Simulation summary

We ran PBE0 on cubic gadolinium(III) oxide and found that its bandgap calculated with the PBE0 hybrid functional is 5.87 eV. Measurements on it find a band gap of 5.3 eV (bixbyite).
We ran PBE0 on cubic rubidium calcium trifluoride and found that its bandgap calculated with the PBE0 hybrid functional is 9.45 eV. Experiment gives it a band gap of 10.8 eV (perovskite, impurity luminescence excitation spectrum).